First-principles data

Task: estimate the r²SCAN ΔSCF on r²SCAN+rVV10 geometries result for an F atom (in C4HF6; bonded to C; F-C 1.31 Å; one of 2 alike) of reacted hexafluorobutadiene (turned into C4HF6 (with H from the slab, on Ru)) on Ru(0001) with one fcc-bound H atom per top-layer Ru atom (coverage = 0.99/nm2) (remark: not checked against measurements; other products may be lower).
Answer: ΔEB(F 1s) vs. C4F6(g) (F bound to C, 1.31 Å from its heavy neighbor) after adding the work function Φ of the adsorbate-free surface -2.16 eV, initial-state part of the F 1s shift (relative to F bonded to C in gaseous C4F6, 1.31 Å from its heavy neighbour, after adding the adsorbate-free surface's work function) -0.05 eV and final-state (screening) part of the F 1s shift (relative to F bonded to C in gaseous C4F6, 1.31 Å from its heavy neighbour, after adding the adsorbate-free surface's work function) -2.11 eV

Q: What does PBEsol ΔSCF on r²SCAN geometries give for a fluorine–hydrogen defect pair (F_{O}–H_{i}) in alpha-aluminum(III) oxide (charge 0, atom: F with 3 Al at 1.76 to 2.16 Å and 1 O at 2.25 Å, part of the defect) (remark: such values missed their lab check, which had only other elements)?
A: The F 1s BE shift referenced to the fluorine-on-oxygen defect with charge +1 is -2.47 eV.

Task: estimate the r²SCAN ΔSCF on r²SCAN+rVV10 geometries result for an F atom (bonded to Ga of the surface; accepting an H bond from O) of reacted HF (split into F (on Ga) and H (on O)) on amorphous InGaZnO4 with 6.9 OH per nm² (coverage 0.86 per nm²) (remark: not checked against measurements; one small patch, and a learned potential made the glass; the surface is metastable, as it has a lower form; other products may be lower).
Answer: F 1s XPS chemical shift referenced to the F atom bonded to H in the free HF molecule -5.10 eV, F 1s CLS in the initial-state approximation, relative to F bonded to H in isolated HF molecules -1.88 eV and final-state relaxation contribution to the F 1s chemical shift from fluorine bonded to hydrogen in the free HF molecule -3.22 eV

Q: What does PBEsol ΔSCF on r²SCAN+rVV10 geometries give for an F atom (bonded to Ti, and to Al of the surface; one of 2 alike) of intact adsorbed TiF4 on bare RuAl(110) (coverage 1.00 per nm²) (remark: not checked against measurements)?
A: The F 1s core-level shift (CLS) from F bound to Ti in gas-phase TiF4 after conversion to the vacuum scale by adding the adsorbate-free surface's work function is -3.39 eV.

Q: What does HSE06 ΔSCF on r²SCAN geometries give for a fluorine–silicon defect pair (FO–SiHf) in monoclinic hafnium(IV) oxide (space group P21/c) (charge +1, on the O site with 3 Hf at 2.04 to 2.14 Å, atom: F with 2 Hf at 2.12 to 2.22 Å, 3 O at 2.54 to 2.75 Å and 1 Si at 2.57 Å, part of the defect) (remark: such values missed their lab check, which had only other elements)?
A: The F 1s BE shift referenced to the fluorine-on-oxygen defect with charge +1 is -1.12 eV.

Task: estimate the PBEsol ΔSCF on r²SCAN+rVV10 geometries result for an F atom (in BF2; bonded to B; one of 2 alike) of reacted BF3 (split into BF2 (on Si) and F (on Si)) on pristine (010) facet of Pnma NiSi (smallest lattice constant b) (coverage = 0.89/nm2) (remark: not checked against measurements; the thin slab distorts; the surface is metastable, as it has a lower form; other products may be lower).
Answer: F 1s core-level shift (CLS) from F bound to B in gas-phase BF3 after conversion to the vacuum scale by adding the adsorbate-free surface's work function -3.70 eV

Q: What does PBEsol ΔSCF on r²SCAN+rVV10 geometries give for an F atom (bonded to Ti) of intact adsorbed TiF4 on clean Rh(111) surface (coverage = 1.01/nm2) (remark: not checked against measurements)?
A: The F 1s core-level shift (CLS) from F bound to Ti in gas-phase TiF4 after conversion to the vacuum scale by adding the adsorbate-free surface's work function is -3.74 eV.

Q: What does PBEsol ΔSCF on r²SCAN+rVV10 geometries give for an F atom (bonded to Si; F-Si 1.62 Å) of intact adsorbed SiF4 on non-crystalline Si3N4 functionalized with NH2 at 4.3 groups/nm² and NH at 4.3 groups/nm² (coverage = 0.86/nm2) (remark: not checked against measurements; one small patch, and a learned potential made the glass; the surface is metastable, as it has a lower form; at best metastable, as a reacted form is lower)?
A: The F 1s XPS chemical shift referenced to the F atom bonded to Si in the free SiF4 molecule is -4.43 eV.

Q: What does HSE06 ΔSCF on r²SCAN+rVV10 geometries give for an F atom (in HF, which has no bond to the surface; bonded to H; donating an H bond to F) of reacted XeF2 (split into Xe (with no bond to the surface), F (on Si) and HF (with H from the slab, with no bond to the surface)) on Si(111), with one H on each top Si atom (coverage 0.87 per nm²) (remark: not checked against measurements; other products may be lower)?
A: The F 1s XPS chemical shift referenced to the F atom bonded to Xe in the free XeF2 molecule is -0.03 eV.

Q: What does PBEsol ΔSCF on r²SCAN+rVV10 geometries give for an F atom (in F5W; bonded to W) of the adsorbed product of the step WF6 → WF5* + F* on bare Mo(110) (coverage 0.89 per nm²) (remark: not checked against measurements; the product may have lower forms; a charge-transfer final state, so the main line may lie higher)?
A: The F 1s core-level shift (CLS) from F bound to W in gas-phase WF6 after conversion to the vacuum scale by adding the adsorbate-free surface's work function is -5.31 eV.

Q: What does HSE06 ΔSCF on r²SCAN geometries give for F on O's site next to interstitial H in α-quartz SiO2 (space group P3221) (charge 0, atom: F with 1 Si at 1.59 Å, part of the defect) (remark: such values missed their lab check, which had only other elements)?
A: The F 1s BE shift referenced to the fluorine-on-oxygen defect with charge +1 is -3.93 eV.

Q: What does RPBE ΔSCF on r²SCAN+rVV10 geometries give for an F atom (in F5Mo; bonded to Mo, and to W of the surface; one of 4 alike) of the adsorbed product of the step MoF6 → MoF5* + F* on clean W(110) surface (coverage = 0.88/nm2) (remark: not checked against measurements; the product may have lower forms)?
A: The F 1s core-level shift (CLS) from F bound to Mo in gas-phase MoF6 after conversion to the vacuum scale by adding the adsorbate-free surface's work function is -4.17 eV.

Task: estimate the PBEsol ΔSCF on r²SCAN+rVV10 geometries result for an F atom (bonded to Mo; one of 4 alike) of intact adsorbed MoF6 on (111) surface of iridium with 25% of its fcc hollows occupied by oxygen in a 2×2 superstructure (coverage = 0.98/nm2) (remark: not checked against measurements; partly dissociated, with a bond stretched by over 18%; a bond of the surface opens).
Answer: F 1s core-level shift (CLS) from F bound to Mo in gas-phase MoF6 after conversion to the vacuum scale by adding the adsorbate-free surface's work function -4.31 eV

Q: What does PBEsol ΔSCF on r²SCAN+rVV10 geometries give for an F atom (in C2F3O2; bonded to C; one of 3 alike) of the adsorbed product of the step OH* + CF3COOH → O2CCF3* + H2O on hydroxylated wurtzite ZnO(0001) (5.6 bridging OH/nm²) (coverage = 0.92/nm2) (remark: not checked against measurements; the slab has an unscreened polarization field; the product may have lower forms)?
A: The F 1s XPS chemical shift referenced to the F atom bonded to C in the free CF3COOH molecule is -2.57 eV.

Q: What does RPBE ΔSCF on r²SCAN+rVV10 geometries give for an F atom (bonded to Mo; F-Mo 1.85 Å; one of 2 alike) of intact adsorbed MoF6 on TiN(111) slab capped by a complete O plane in place of the next N plane, with one O–H bond per three capping O atoms (coverage = 1.08/nm2) (remark: not checked against measurements; an idealized termination; may be in another magnetic state; a bond of the surface opens; a charge-transfer final state, so the main line may lie higher)?
A: The F 1s core-level shift (CLS) from F bound to Mo in gas-phase MoF6 after conversion to the vacuum scale by adding the adsorbate-free surface's work function is -5.98 eV.

Q: What does PBEsol ΔSCF on r²SCAN+rVV10 geometries give for an F atom (in C5HF6O2; bonded to C; F-C 1.35 Å; one of 3 alike) of reacted hexafluoroacetylacetone (enol) (split into C5HF6O2 (on Ga and O) and H (on O)) on bare (010)-oriented β-Ga2O3 surface (coverage = 0.73/nm2) (remark: not checked against measurements; the surface is metastable, as it has a lower form; other products may be lower)?
A: The chemical shift ΔEb of the F 1s photoelectron line against C-bonded F (1.35 Å from its heavy-atom neighbour) in hexafluoroacetylacetone vapour is -1.11 eV.